Simulation summary

1. AlIn₅P₂As₃Sb in Cm: DFT-r2SCAN ΔE_mix vs. Cm In₆P₂As₃Sb and Cm Al₆P₂As₃Sb 14.79 meV atom⁻¹